DFT results

Within DFT-r2SCAN, GaRuO4 (gallium ruthenium oxide) (space group P2/c) is found to have a shear modulus of 106 GPa and a Young's modulus of 274 GPa.
Within r²SCAN+U, MgFe(CO3)2 (space group R-3) is found to have a shear modulus of 54 GPa and a Young's modulus of 142 GPa.
Sr2Bi2S5 (strontium bismuth sulfide) (space group P-3m1) was studied in DFT-r2SCAN, where its shear modulus equals 18 GPa and its Young's modulus equals 45 GPa.
Within DFT-PBEsol, Hf2Al3C4 (hafnium aluminum carbide) (space group P63/mmc) is found to have a shear modulus of 161 GPa and a Young's modulus of 383 GPa.
Within DFT-r2SCAN, the Ta-Ni-Ru compound Ta2Ni3Ru3 (space group P-6m2) is found to have a shear modulus of 102 GPa and a Young's modulus of 270 GPa.
Within DFT-PBEsol, Ta11Ru4 (space group P42/mnm) is found to have a shear modulus of 95 GPa and a Young's modulus of 252 GPa.
Within DFT-r2SCAN, Ti3Fe5P4 (titanium iron phosphide) (space group Pm) is found to have a shear modulus of 108 GPa and a Young's modulus of 267 GPa.
the Sc-Cu-Zn compound ScCu2Zn (space group P63/mmc) was studied in DFT-r2SCAN, where its shear modulus equals 41 GPa and its Young's modulus equals 109 GPa.